Simulation summary

With r2SCAN+U, we obtain for iron(II) orthogermanate (I41/a) a vibrational free energy (50 K) of 66 meV/atom, a vibrational free energy (100 K) of 65 meV/atom, a vibrational free energy (200 K) of 57 meV/atom, a vibrational free energy (298 K) of 42 meV/atom, a vibrational free energy (600 K) of -41 meV/atom and a vibrational free energy (1000 K) of -207 meV/atom.
With DFT (r2SCAN), we obtain for Ca3Y2Si3O12 (Ia-3d) a vibrational free energy (50 K) of 78 meV/atom, a vibrational free energy (100 K) of 77 meV/atom, a vibrational free energy (200 K) of 70 meV/atom, a vibrational free energy (298 K) of 56 meV/atom, a vibrational free energy (600 K) of -20 meV/atom and a vibrational free energy (1000 K) of -175 meV/atom.
Calculations on LuCu2Si2 (I4/mmm) with DFT (r2SCAN) yield a vibrational free energy (50 K) of 40 meV/atom, a vibrational free energy (100 K) of 37 meV/atom, a vibrational free energy (200 K) of 21 meV/atom, a vibrational free energy (298 K) of -5 meV/atom, a vibrational free energy (600 K) of -125 meV/atom and a vibrational free energy (1000 K) of -343 meV/atom.
Calculations on SrBiO(AsO4) (P-1) with DFT (r2SCAN) yield a vibrational free energy (50 K) of 62 meV/atom, a vibrational free energy (100 K) of 59 meV/atom, a vibrational free energy (200 K) of 46 meV/atom, a vibrational free energy (298 K) of 25 meV/atom, a vibrational free energy (600 K) of -76 meV/atom and a vibrational free energy (1000 K) of -265 meV/atom.
Calculations on CaB5O7F3 (Cmc21) with DFT (r2SCAN) yield a vibrational free energy (50 K) of 116 meV/atom, a vibrational free energy (100 K) of 115 meV/atom, a vibrational free energy (200 K) of 109 meV/atom, a vibrational free energy (298 K) of 99 meV/atom, a vibrational free energy (600 K) of 39 meV/atom and a vibrational free energy (1000 K) of -87 meV/atom.
With r2SCAN+rVV10, we obtain for Ba(OH)2·3H2O (Pnma) a vibrational free energy (50 K) of 200 meV/atom, a vibrational free energy (100 K) of 199 meV/atom, a vibrational free energy (200 K) of 192 meV/atom, a vibrational free energy (298 K) of 180 meV/atom, a vibrational free energy (600 K) of 121 meV/atom and a vibrational free energy (1000 K) of 3 meV/atom.
With r2SCAN+U, we obtain for La2CoTiO6 (P21/c) a vibrational free energy (50 K) of 57 meV/atom, a vibrational free energy (100 K) of 56 meV/atom, a vibrational free energy (200 K) of 45 meV/atom, a vibrational free energy (298 K) of 27 meV/atom, a vibrational free energy (600 K) of -68 meV/atom and a vibrational free energy (1000 K) of -251 meV/atom.
With DFT (r2SCAN), we obtain for MnGa4 (Im-3m) a vibrational free energy (50 K) of 31 meV/atom, a vibrational free energy (100 K) of 27 meV/atom, a vibrational free energy (200 K) of 8 meV/atom, a vibrational free energy (298 K) of -22 meV/atom, a vibrational free energy (600 K) of -158 meV/atom and a vibrational free energy (1000 K) of -397 meV/atom.
With DFT (r2SCAN), we obtain for YbGa (Pm-3m) a vibrational free energy (50 K) of 17 meV/atom, a vibrational free energy (100 K) of 9 meV/atom, a vibrational free energy (200 K) of -21 meV/atom, a vibrational free energy (298 K) of -64 meV/atom, a vibrational free energy (600 K) of -238 meV/atom and a vibrational free energy (1000 K) of -529 meV/atom.
With r2SCAN+rVV10, we obtain for Cu2CdSiTe2Se2 (Fmm2) a vibrational free energy (50 K) of 27 meV/atom, a vibrational free energy (100 K) of 21 meV/atom, a vibrational free energy (200 K) of -3 meV/atom, a vibrational free energy (298 K) of -38 meV/atom, a vibrational free energy (600 K) of -188 meV/atom and a vibrational free energy (1000 K) of -447 meV/atom.
With DFT (r2SCAN), we obtain for GaRhO3 (R-3) a vibrational free energy (50 K) of 73 meV/atom, a vibrational free energy (100 K) of 72 meV/atom, a vibrational free energy (200 K) of 66 meV/atom, a vibrational free energy (298 K) of 53 meV/atom, a vibrational free energy (600 K) of -22 meV/atom and a vibrational free energy (1000 K) of -176 meV/atom.
Calculations on MnCo4Ga5 (P4/mmm) with DFT (r2SCAN) yield a vibrational free energy (50 K) of 35 meV/atom, a vibrational free energy (100 K) of 32 meV/atom, a vibrational free energy (200 K) of 17 meV/atom, a vibrational free energy (298 K) of -9 meV/atom, a vibrational free energy (600 K) of -130 meV/atom and a vibrational free energy (1000 K) of -350 meV/atom.
With r2SCAN+rVV10, we obtain for rock-salt calcium monotelluride a vibrational free energy (50 K) of 23 meV/atom, a vibrational free energy (100 K) of 17 meV/atom, a vibrational free energy (200 K) of -7 meV/atom, a vibrational free energy (298 K) of -44 meV/atom, a vibrational free energy (600 K) of -198 meV/atom and a vibrational free energy (1000 K) of -463 meV/atom.
With r2SCAN+rVV10, we obtain for tetragonal rubidium hexabromotellurate(IV) (I4/m) a vibrational free energy (50 K) of 13 meV/atom, a vibrational free energy (100 K) of 2 meV/atom, a vibrational free energy (200 K) of -34 meV/atom, a vibrational free energy (298 K) of -83 meV/atom, a vibrational free energy (600 K) of -277 meV/atom and a vibrational free energy (1000 K) of -593 meV/atom.
With r2SCAN+rVV10, we obtain for BaSnS2 (Pm) a vibrational free energy (50 K) of 26 meV/atom, a vibrational free energy (100 K) of 21 meV/atom, a vibrational free energy (200 K) of -2 meV/atom, a vibrational free energy (298 K) of -36 meV/atom, a vibrational free energy (600 K) of -185 meV/atom and a vibrational free energy (1000 K) of -441 meV/atom.
Calculations on CaMg2CrN4 (Pmn21) with DFT (r2SCAN) yield a vibrational free energy (50 K) of 77 meV/atom, a vibrational free energy (100 K) of 76 meV/atom, a vibrational free energy (200 K) of 70 meV/atom, a vibrational free energy (298 K) of 57 meV/atom, a vibrational free energy (600 K) of -18 meV/atom and a vibrational free energy (1000 K) of -171 meV/atom.
With r2SCAN+U, we obtain for NaCoF3 (Cmcm) a vibrational free energy (50 K) of 46 meV/atom, a vibrational free energy (100 K) of 44 meV/atom, a vibrational free energy (200 K) of 32 meV/atom, a vibrational free energy (298 K) of 11 meV/atom, a vibrational free energy (600 K) of -95 meV/atom and a vibrational free energy (1000 K) of -293 meV/atom.
Calculations on calcium difluoride (P42/mnm) with DFT (r2SCAN) yield a vibrational free energy (50 K) of 45 meV/atom, a vibrational free energy (100 K) of 43 meV/atom, a vibrational free energy (200 K) of 29 meV/atom, a vibrational free energy (298 K) of 7 meV/atom, a vibrational free energy (600 K) of -103 meV/atom and a vibrational free energy (1000 K) of -306 meV/atom.
Calculations on CoPt3O8 (R-3m) with r2SCAN+rVV10 yield a vibrational free energy (50 K) of 80 meV/atom, a vibrational free energy (100 K) of 79 meV/atom, a vibrational free energy (200 K) of 72 meV/atom, a vibrational free energy (298 K) of 59 meV/atom, a vibrational free energy (600 K) of -12 meV/atom and a vibrational free energy (1000 K) of -161 meV/atom.
Calculations on CaMg6VO8 (P4/mmm) with r2SCAN+U yield a vibrational free energy (50 K) of 68 meV/atom, a vibrational free energy (100 K) of 68 meV/atom, a vibrational free energy (200 K) of 62 meV/atom, a vibrational free energy (298 K) of 50 meV/atom, a vibrational free energy (600 K) of -25 meV/atom and a vibrational free energy (1000 K) of -179 meV/atom.
Calculations on SrAl2H2 (P-3m1) with DFT (r2SCAN) yield a vibrational free energy (50 K) of 91 meV/atom, a vibrational free energy (100 K) of 89 meV/atom, a vibrational free energy (200 K) of 79 meV/atom, a vibrational free energy (298 K) of 61 meV/atom, a vibrational free energy (600 K) of -24 meV/atom and a vibrational free energy (1000 K) of -188 meV/atom.
Calculations on RbKHg2As2 (P-3m1) with r2SCAN+rVV10 yield a vibrational free energy (50 K) of 16 meV/atom, a vibrational free energy (100 K) of 7 meV/atom, a vibrational free energy (200 K) of -25 meV/atom, a vibrational free energy (298 K) of -70 meV/atom, a vibrational free energy (600 K) of -250 meV/atom and a vibrational free energy (1000 K) of -549 meV/atom.
Calculations on Sc(NH3)Cl3 (P-1) with r2SCAN+rVV10 yield a vibrational free energy (50 K) of 147 meV/atom, a vibrational free energy (100 K) of 144 meV/atom, a vibrational free energy (200 K) of 131 meV/atom, a vibrational free energy (298 K) of 111 meV/atom, a vibrational free energy (600 K) of 19 meV/atom and a vibrational free energy (1000 K) of -150 meV/atom.
With r2SCAN+U, we obtain for CaFeF4 (C2/c) a vibrational free energy (50 K) of 47 meV/atom, a vibrational free energy (100 K) of 45 meV/atom, a vibrational free energy (200 K) of 33 meV/atom, a vibrational free energy (298 K) of 12 meV/atom, a vibrational free energy (600 K) of -92 meV/atom and a vibrational free energy (1000 K) of -288 meV/atom.
Calculations on Rb2MoS4 (Pnma) with r2SCAN+rVV10 yield a vibrational free energy (50 K) of 32 meV/atom, a vibrational free energy (100 K) of 25 meV/atom, a vibrational free energy (200 K) of 0.0 meV/atom, a vibrational free energy (298 K) of -35 meV/atom, a vibrational free energy (600 K) of -185 meV/atom and a vibrational free energy (1000 K) of -442 meV/atom.
With DFT (r2SCAN), we obtain for Ni3Ti-type TiPd3 a vibrational free energy (50 K) of 29 meV/atom, a vibrational free energy (100 K) of 25 meV/atom, a vibrational free energy (200 K) of 6 meV/atom, a vibrational free energy (298 K) of -24 meV/atom, a vibrational free energy (600 K) of -160 meV/atom and a vibrational free energy (1000 K) of -400 meV/atom.
With DFT (r2SCAN), we obtain for Mg2AlO2(BO3) (Pbam) a vibrational free energy (50 K) of 97 meV/atom, a vibrational free energy (100 K) of 96 meV/atom, a vibrational free energy (200 K) of 93 meV/atom, a vibrational free energy (298 K) of 84 meV/atom, a vibrational free energy (600 K) of 26 meV/atom and a vibrational free energy (1000 K) of -102 meV/atom.
With r2SCAN+U, we obtain for cobalt(II) orthovanadate (Cmc21) a vibrational free energy (50 K) of 70 meV/atom, a vibrational free energy (100 K) of 69 meV/atom, a vibrational free energy (200 K) of 61 meV/atom, a vibrational free energy (298 K) of 46 meV/atom, a vibrational free energy (600 K) of -36 meV/atom and a vibrational free energy (1000 K) of -200 meV/atom.
Calculations on ScBe5 (P6/mmm) with DFT (r2SCAN) yield a vibrational free energy (50 K) of 83 meV/atom, a vibrational free energy (100 K) of 83 meV/atom, a vibrational free energy (200 K) of 79 meV/atom, a vibrational free energy (298 K) of 69 meV/atom, a vibrational free energy (600 K) of 8 meV/atom and a vibrational free energy (1000 K) of -128 meV/atom.
Calculations on MgZnS2 (P3m1) with DFT (r2SCAN) yield a vibrational free energy (50 K) of 42 meV/atom, a vibrational free energy (100 K) of 40 meV/atom, a vibrational free energy (200 K) of 25 meV/atom, a vibrational free energy (298 K) of 1 meV/atom, a vibrational free energy (600 K) of -113 meV/atom and a vibrational free energy (1000 K) of -322 meV/atom.
With r2SCAN+rVV10, we obtain for Se2S (C2) a vibrational free energy (50 K) of 29 meV/atom, a vibrational free energy (100 K) of 23 meV/atom, a vibrational free energy (200 K) of -1 meV/atom, a vibrational free energy (298 K) of -36 meV/atom, a vibrational free energy (600 K) of -185 meV/atom and a vibrational free energy (1000 K) of -441 meV/atom.
With DFT (r2SCAN), we obtain for Ca3Sn2O7 (Cmc21) a vibrational free energy (50 K) of 61 meV/atom, a vibrational free energy (100 K) of 60 meV/atom, a vibrational free energy (200 K) of 51 meV/atom, a vibrational free energy (298 K) of 35 meV/atom, a vibrational free energy (600 K) of -54 meV/atom and a vibrational free energy (1000 K) of -227 meV/atom.